Calculated properties

| Crystal | System | Functional | Remark | Initial-state In 3d binding-energy shift from the perfect crystal (mean over 6 atoms 3.4 Å from the defect's centre) [eV] | Initial-state In 3d binding-energy shift from the perfect crystal (mean over 4 atoms 3.8 Å from the defect's centre) [eV] |
|---|---|---|---|---|---|
| cubic In2O3 | point defect Pt_In, charge +1, on the In site with 6 O at 2.18 Å | DFT-r2SCAN | such values missed their lab check, which had only other elements | 0.37 | 0.38 |